Q: What does r²SCAN+rVV10 give for a top In atom (originally bonded to 5 O) carrying 3 Cl and 2 CH3CN (the surface has 3 H on its O atoms) on bare bixbyite In2O3(111) surface (periodic surface cell, 1.78 nm² in area) (remark: a state may be metastable)?
A: The atomic charge of In from Bader analysis is 1.87 e, the total ligand charge from Bader analysis is -1.79 e, the displacement of the In atom away from the surface is 2.66 angstrom, the shortest indium–surface bond length is 2.16 angstrom and the number of unbroken bonds between the In atom and the surface is 1.

Q: What does DFT (r2SCAN) give for In_Al in ordered Ga0.125Al0.875N [Cm] (alloy with ordered site occupancy, 2a crystallographic site with 4 adjacent nitrogen atoms, 1.90 Å away on average)?
A: The QTAIM charge of the In atom with the defect in the 0 charge state is 1.57 e.

Task: estimate the DFT (r2SCAN) result for In_Y in trigonal YOF.
Answer: QTAIM charge of the In atom with the defect in the 0 charge state 2.02 e and QTAIM charge of the In atom with the defect in the -2 charge state 0.87 e

Q: What does r²SCAN+rVV10 give for the reaction In (adatom) + Al (top layer) → In (top layer) + Al (adatom) (incorporation of an adatom) on clean AlN(11-20) (1.07 nm² cell)?
A: The Bader charge of the In atom (as an adatom) is 0.12 e and the Bader charge of the In atom (in the top layer) is 1.02 e.

Q: What does DFT (r2SCAN) give for In_Al in MgAl2O4 spinel [Fd-3m]?
A: The QTAIM charge of the In atom with the defect in the 0 charge state is 1.94 e and the QTAIM charge of the In atom with the defect in the -2 charge state is 0.73 e.

Task: estimate the DFT (r2SCAN) result for In_Zr in ZrO2 [Pca2_1].
Answer: QTAIM charge of the In atom with the defect in the +1 charge state 2.04 e and QTAIM charge of the In atom with the defect in the -1 charge state 2.03 e

Task: estimate the r²SCAN+rVV10 result for a top In atom (originally bonded to 6 F) carrying 2 py (py = pyridine) on InF3 surface with (01-12) orientation (periodic surface cell, 1.17 nm² in area) (remark: a state may be metastable; crowded by its periodic images).
Answer: atomic charge of In from Bader analysis 2.08 e, total ligand charge from Bader analysis 0.38 e, displacement of the In atom away from the surface 1.57 angstrom, shortest indium–surface bond length 2.08 angstrom and number of unbroken bonds between the In atom and the surface 4

Q: What does r²SCAN+rVV10 give for the reaction In (adatom) + Ga (top layer) → In (top layer) + Ga (adatom) (incorporation of an adatom) on clean GaAs(110) (1.35 nm² cell)?
A: The Bader charge of the In atom (as an adatom) is 0.41 e and the Bader charge of the In atom (in the top layer) is 0.77 e.